HSE06 ΔSCF on r2SCAN+rVV10 geometries run on α-cristobalite SiO2(101) surface with 4.9 single silanol groups per nm², Si atom (in Cl2HSi; bonded to H and 2 Cl, and to O of the surface) of the adsorbed product of the step O-H* + SiHCl3 → O-SiHCl2* + HCl, coverage 0.61 per nm² (remark: its lab check passed, but had no case like this; the product may have lower forms) finished: Si 2p3/2 binding energy (referenced to the vacuum level of the adsorbate-free surface, calibrated to one measured line) = 109.38 eV, Si 2p3/2 relative binding energy (substrate line set to zero) = 0.69 eV